Within HSE06@PBE, tetragonal O8SiSnZn4 (No. 82) is found to have a computed electronic band gap of 3.62 eV.